ordered GaP₀.₄As₀.₆ in Cm, neutral vacant As site (site 2 of 3), 30-atom cell / DFT (r2SCAN) (remark: doubtful) / net spin magnetization integrated over the cell 0.330 Bohr magnetons / largest local spin magnetic moment μ_spin 0.041 Bohr magnetons
InTe, Cd replacing In in a sheet, 1 in 18 / DFT (PBEsol) (remark: doubtful) / net spin magnetization integrated over the cell 0.500 Bohr magnetons / largest local spin magnetic moment μ_spin 0.038 Bohr magnetons
Bi₂GeTe₄, neutral Ge-on-Bi antisite defect (site 1 of 2) in a sheet, 28-atom cell / DFT (PBEsol) (remark: doubtful) / net spin magnetization integrated over the cell 0.277 Bohr magnetons / largest local spin magnetic moment μ_spin 0.019 Bohr magnetons
Pb₃SeTe₂ in P3̄m1, neutral Pb-on-Te antisite defect, 24-atom cell / DFT (PBE) (remark: doubtful: the moment doesn't fit the electron count, so bands are partly filled on this k-mesh) / net spin magnetization integrated over the cell 1.657 Bohr magnetons / largest local spin magnetic moment μ_spin 0.171 Bohr magnetons
CrSe₈Ta₃, As replacing Se (site 3 of 4) in a sheet, 1 in 24 / DFT (r2SCAN) (remark: doubtful) / net spin magnetization integrated over the cell 4.484 Bohr magnetons
MoWSe4 in P-3m1, As substituting for Se (site 2 of 4), 1 in 24 / PBE+D3(BJ) (remark: doubtful) / net spin magnetization integrated over the cell 0.071 Bohr magnetons / largest local spin magnetic moment μ_spin 0.013 Bohr magnetons
BrH₂LiO in Cmcm, neutral vacant Li site (2-fold site), 40-atom cell / DFT (PBEsol) (remark: doubtful: the moment doesn't fit the electron count, so bands are partly filled on this k-mesh) / net spin magnetization integrated over the cell 0.875 Bohr magnetons / largest local spin magnetic moment μ_spin 0.093 Bohr magnetons
ordered Si₀.₇₅Ge₀.₂₅O₂ in R3̄, Sb replacing Si, 1 in 6 / AM05 (remark: doubtful: the moment doesn't fit the electron count, so bands are partly filled on this k-mesh) / net spin magnetization integrated over the cell 0.759 Bohr magnetons / largest local spin magnetic moment μ_spin 0.228 Bohr magnetons
AlGaS₃ in P1̄, neutral vacant Ga site, 30-atom cell / DFT (PBEsol) / net spin magnetization integrated over the cell 0.990 Bohr magnetons / largest local spin magnetic moment μ_spin 0.250 Bohr magnetons
F₃In in R3̄c, neutral vacant F site, 32-atom cell / DFT (PBE) (remark: doubtful) / net spin magnetization integrated over the cell 0.479 Bohr magnetons / largest local spin magnetic moment μ_spin 0.074 Bohr magnetons
zinc-blende AlN, O replacing N, 1 in 27 / DFT (PBEsol) (remark: doubtful) / net spin magnetization integrated over the cell 0.329 Bohr magnetons / largest local spin magnetic moment μ_spin 0.002 Bohr magnetons
scheelite LuO₄V, neutral vacant vanadium site, 24-atom cell / AM05 / net spin magnetization integrated over the cell 5 Bohr magnetons / largest local spin magnetic moment μ_spin 0.897 Bohr magnetons
As₃H₅O₁₀ in P1̄, neutral vacant H site (site 1 of 3), 36-atom cell / r²SCAN+D3(BJ) / net spin magnetization integrated over the cell 1 Bohr magnetons / largest local spin magnetic moment μ_spin 0.687 Bohr magnetons
BaSrF2Cl2 in Imma, S substituting for Cl (9-fold site), 1 in 8 / PBE+D3 / net spin magnetization integrated over the cell 1 Bohr magnetons / largest local spin magnetic moment μ_spin 0.926 Bohr magnetons
AsLi₆O₈Sb in P2, neutral vacant Li site (site 4 of 6), 32-atom cell / DFT (PBEsol) / net spin magnetization integrated over the cell 0.970 Bohr magnetons / largest local spin magnetic moment μ_spin 0.220 Bohr magnetons
AlAs in Imm2, Pb replacing Al, under -1.5% of biaxial strain in the (110) plane, 1 in 16 / DFT (r2SCAN) (remark: doubtful) / net spin magnetization integrated over the cell 0.925 Bohr magnetons
Be₃O₄Zn in I4̄2m, neutral vacant Zn site, under +0.5% of biaxial strain in the (001) plane, 40-atom cell / optB88-vdW / net spin magnetization integrated over the cell 2 Bohr magnetons / largest local spin magnetic moment μ_spin 0.296 Bohr magnetons
Mg4GeSiO8 in P3m1, neutral Mg vacancy (site 2 of 2), 28-atom cell / DFT (r2SCAN) / net spin magnetization integrated over the cell 2 Bohr magnetons / largest local spin magnetic moment μ_spin 0.326 Bohr magnetons
GaAl2PAs2 in Cm, neutral Al vacancy (next to 2 As and 2 P), 36-atom cell / DFT (r2SCAN) (remark: doubtful: the moment doesn't fit the electron count, so bands are partly filled on this k-mesh) / net spin magnetization integrated over the cell 1.556 Bohr magnetons / largest local spin magnetic moment μ_spin 0.247 Bohr magnetons
Al₃As₂P in Imm2, neutral vacant As site, 30-atom cell / r²SCAN+rVV10 / net spin magnetization integrated over the cell 1 Bohr magnetons / largest local spin magnetic moment μ_spin 0.068 Bohr magnetons
H₄N₂SeZn in P2₁, Cu replacing Zn, 1 in 4 / hybrid DFT (HSE06) (remark: doubtful) / net spin magnetization integrated over the cell 0.012 Bohr magnetons / largest local spin magnetic moment μ_spin 0.005 Bohr magnetons
NaAuF4 in I4/mcm, Zn substituting for Au, 1 in 4 / DFT (PBE) / net spin magnetization integrated over the cell 0.984 Bohr magnetons / largest local spin magnetic moment μ_spin 0.198 Bohr magnetons
Y2TaNbO8 in C2, Hf substituting for Y (site 2 of 2), 1 in 4 / DFT-LDA / net spin magnetization integrated over the cell 1 Bohr magnetons / largest local spin magnetic moment μ_spin 0.583 Bohr magnetons
Cl₄K₂Pt in P4/mmm, Sb replacing Pt, 1 in 4 / DFT-LDA / net spin magnetization integrated over the cell 1 Bohr magnetons / largest local spin magnetic moment μ_spin 0.294 Bohr magnetons